1. methylated amorphous SiO$_{2}$ with 2.8 Si-CH$_{3}$/nm² and 1.4 OH/nm² (model of SiOCH), reaction C6H15Si* + H2 → C6H16Si + H* at a full inhibitor layer of butyl(dimethylamino)dimethylsilane (bound by SiMe2(nBu)(NMe2) + H* → SiC6H15* + C2H7N; 0.7 per nm²), 1.45 nm² supercell, gas pressure 10 Pa: transition-state theory on optB88-vdW//r2SCAN+rVV10 (remark: r2SCAN+rVV10 missed its lab check on layers' densities and losses; one patch of a glass that a learned potential made; the slab may have a lower form) common logarithm of the net per-site reaction rate in s⁻¹ at 150 °C, competition from other reactions ignored -28.0, common logarithm of the net per-site reaction rate in s⁻¹ at 250 °C, competition from other reactions ignored -22.2, common logarithm of the net per-site reaction rate in s⁻¹ at 350 °C, competition from other reactions ignored -18.2, common logarithm of the net per-site reaction rate in s⁻¹ at 450 °C, competition from other reactions ignored -15.3
2. low-density amorphous structure of InGaZnO$_{4}$ at 5.24 grams per cubic centimetre, O atom (bonded to 1 In and 2 Ga; 3.68 Å from the defect) at interstitial H (charge -1; as H on metal; nearest metals Ga at 1.6 Å, Ga at 1.8 Å, Ga at 2.6 Å, Zn at 2.7 Å and Zn at 3.4 Å): r2SCAN (remark: such values missed their lab check; a learned potential made the glass; usually not the lowest form at this charge) NQCC C_Q for ¹⁷O 3.19 MHz, electric field gradient asymmetry parameter 0.22